Simulation summary

[ωB97M-V/SMD//B3LYP-D4] first transition state in the aqueous cleavage of the Zn-O bond of Zn(OH)(H2O)2-OGa(OH)2(H2O) (a cluster model of an oxide of In, Ga, Zn or Sn, such as IGZO or ITO) by HCl, 3 further explicit waters, etchant at 1 mol/L, its parts already together, a path on which the metal first binds the new group; at this point: Zn-Cl forms: Zn-O WBO (bond to leaving group) = 0.15